| compound | case | functional | remark | transition level above valence band of In0.5Ga0.5As (+1/0) [eV] |
|---|---|---|---|---|
| Ga vacancy near the interface between Al<sub>2</sub>O<sub>3</sub> and As-terminated In<sub>0.5</sub>Ga<sub>0.5</sub>As(001) | 2.4 Å into the In0.5Ga0.5As from interface 1, the upper As-terminated (001) face of In0.5Ga0.5As against Al2O3, at a site bonded to 4 As | r2SCAN | one site in one model; one charge is only metastable; the defect moves or rebonds away from this site; includes a wider rearrangement of the stack; not converged with the cell's size; a lower state of another sort isn't counted; the same calculation in HSE06 missed its lab check | 0.53 |